Computed values

formula & symmetry & functional & result \\
\hline
hexagonal Sn₃CoHf₅ & P6₃/mcm, #193 & r²SCAN & Sn 5p orbital occupancy per atom 3.0; centroid of the occupied Sn 5p PDOS (EF = 0) -3.04 eV \\
monoclinic In₂ZnY₂ & C2/m, #12 & r²SCAN & Y 4d orbital occupancy per atom 2.1; centroid of the occupied Y 4d PDOS (EF = 0) -1.69 eV; Zn 3d orbital occupancy per atom 9.9; centroid of the occupied Zn 3d PDOS (EF = 0) -7.42 eV; In 5s orbital occupancy per atom 1.2; centroid of the occupied In 5s PDOS (EF = 0) -5.86 eV \\
triclinic V₆O₇F₅ & P1, #1 & r²SCAN+U & V 3d orbital occupancy per atom 3.0; occupied V 3d band center relative to the valence band maximum -2.70 eV; O 2p orbital occupancy per atom 4.9; occupied O 2p band center relative to the valence band maximum -4.26 eV; F 2p orbital occupancy per atom 5.6; occupied F 2p band center relative to the valence band maximum -6.74 eV \\
tetragonal In₄La₅Ca & P4/mmm, #123 & r²SCAN & La 5d orbital occupancy per atom 2.3; centroid of the occupied La 5d PDOS (EF = 0) -1.44 eV; La 4f orbital occupancy per atom 0.1; centroid of the occupied La 4f PDOS (EF = 0) -0.85 eV; In 5s orbital occupancy per atom 1.2; centroid of the occupied In 5s PDOS (EF = 0) -5.34 eV \\